Calculated properties

formula, symmetry, system, functional, E_surf [J m-2]
NH₄BPO₄F, No. 198, "(210) slab, outermost layer a half layer of F, subsurface HB₂O", r2SCAN, 0.5
cubic zirconium oxide sulfide, -, "(110) slab, outermost layer S, subsurface ZrOS", r2SCAN, 0.9
zircon-type lutetium vanadate, -, "(110) slab, outermost layer 2 O, subsurface LuV", r2SCAN, 1.0
Ir₂Sm₅, No. 15, "(001) slab, outermost layer a half layer of Sm, subsurface Sm and SmIr", r2SCAN, 1.2
CuBSeS, Cc, "(010) surface, ending in Se over Cu", r2SCAN, 0.3
AlGaCu₂O₄, No. 164, "(101̄1) slab, outermost layer a half layer of Ga, subsurface O", r2SCAN, 1.4
pilsenite (Bi₄Te₃), -, "(101̄1) slab, outermost layer Te, subsurface Bi", r2SCAN+rVV10, 0.5
Ag₅LaBa₂S₆, No. 12, "(311̄) slab, outermost layer S, subsurface Ag", r2SCAN, 0.5
B2 CuPd, No. 221, "(111) slab, outermost layer a half layer of Pd, subsurface Cu", r2SCAN, 1.9
α-sodium hexahydroaluminate, -, "(010) slab, outermost layer H, subsurface H", r2SCAN, 0.5
antifluorite Rb2Se, Fm-3m, "(110) surface, ending in half a plane of Rb2Se over Rb2Se", r2SCAN+rVV10, 0.3
ZrCu₂Sr₂Se₅, No. 12, "(101̄) slab, outermost layer Cu, subsurface Se", r2SCAN, 0.3